| compound | symmetry | functional | single-axis share of the spin texture at the conduction band minimum in HSE06 [%] | HSE06 spin splitting at the conduction band minimum [meV] | energy gap Eg from the HSE06 hybrid functional with spin–orbit interaction [eV] | HSE06 VB-edge uniaxial spin fraction [%] | spin splitting at the top of the valence band with the HSE06 hybrid functional [meV] | HSE06 valence-band split-off gap Δso [eV] |
|---|---|---|---|---|---|---|---|---|
| monoclinic Cu2HgSnSe2S2 | C2 | HSE06 with spin-orbit coupling | 68 | 1 | 0.41 | 99 | 27 | 0.106 |